DFT results

1. Nb3Mn3C [I41md], element: Mn: r²SCAN, initial state alone average manganese 2p3/2 XPS binding energy (initial-state estimate) 638.38 eV, initial-state ΔE_B of Mn 2p3/2 (max − min over sites) 0.41 eV